AlIr2Ca2 (space group Immm)
functional: MACE-MPA-0 (machine-learned potential)
compression modulus: 92 GPa

Ta2ZrSiC4 (space group R3m)
functional: PET-OMat-S (machine-learned potential)
remark: without LO-TO splitting
maximum zone-center phonon frequency (no LO-TO splitting): 674 1/cm

ZrCu3LiTe4 (space group P-43m)
functional: LAK
computed lowest direct band-gap energy E_dir: 2.014 eV

In3NP2 (space group P3m1), +1.6% biaxial strain in the (0001) plane
functional: revTPSS
strain energy: 3.620 meV atom⁻¹
direction-averaged in-plane stress σ_ip (positive for tension): 2.031 GPa

ZrTeSe (space group P-3m1)
functional: vdW-DF-cx
average DOS within approximately ±0.4 eV of the Fermi level: 0.297 states/eV per atom

NaCsO8BrCl (space group R3m)
functional: MN12-SX
computed bandgap energy: 6.07 eV

C6H10N4O (space group P-1)
functional: HSE06+D3
computed bandgap energy: 5.11 eV

ZnCdPb2Se4 (space group Pm), at 0.5 GPa
functional: HSE
lattice constant a: 6.576 Å
b lattice parameter: 4.197 Å
lattice constant c: 9.113 Å
crystal density: 5.996 g cm⁻³
average nearest-neighbour interatomic distance: 2.607 Å
minimum first-shell coordination distance d_min of Zn: 2.481 Å

Pt3Ti3Ge2Si (space group Imm2), -0.8% biaxial strain in the (001) plane
functional: GGA-PBEsol
direction-averaged hole mass m_h (harmonic mean): 0.705 m₀
strain energy: 1.439 meV atom⁻¹
direction-averaged in-plane stress σ_ip (positive for tension): -1.593 GPa

Ba3Te2O9 (space group R-3m)
functional: HSE
crystal density: 6.692 g cm⁻³
average nearest-neighbour interatomic distance: 2.097 Å
lattice constant a: 5.737 Å
lattice constant c: 21.18 Å
⟨d⟩ from the Te site to its 3 NNs: 1.847 Å

Ba4Ga6O12S (space group I-43m), on the lattice of Sr4Ga6O12S
functional: r²SCAN
median of the energy distribution of optical transitions: 9.574 eV

CS2 (space group Pa-3), at 2 GPa
functional: OFR2
remark: doubtful: it includes the strain energy of another functional's geometry
enthalpy difference with respect to the P42/mnm structure: -12.62 meV atom⁻¹

CuPt12Re3 (space group P4/mmm)
functional: MS-PBEl
remark: doubtful: it includes the strain energy of another functional's geometry
enthalpy of formation: 0.01 eV per atom

VClBr3 (space group Pmn2_1), at 2 GPa
functional: OFR2
computed bandgap energy: 0.00 eV

AgRb2P (space group Cmcm)
functional: GGA-PBEsol
V/N: 30.2 Å³ per atom

WVSe4 (space group Cmm2), on the lattice of WMoSe4
functional: rSCAN
computed bandgap energy: 0.00 eV